YReFe2B2 in R-3m by r²SCAN → cell volume per atom 12.4 Å³ per atom